First-principles data

[r2SCAN] PrPd2Al [Pnma]: ε2 at 3 eV excluding the intraband (Drude) term = 12, ε2 at 5 eV excluding the intraband (Drude) term = 6.0
[r2SCAN] Ca3AgGa3Si2 [P-62m]: g(EF) = 0.18 per eV per atom